1. W substituting for Al at the coincidence interface of RuAl(110) with Si-terminated 3C-SiC(111), one solute atom per 1.64 nm², matched at 13:20 surface cells, rotated by 16.1°, SiC strained by 0.8% and -1.3%: DFT-r2SCAN (remark: not checked against measurements; an idealized interface, with no sites tried inside the SiC; the host has moments that may be an artifact) free-surface segregation energy from a substitutional site in bulk RuAl (negative if bound) (solute on the RuAl fracture surface) -0.07 eV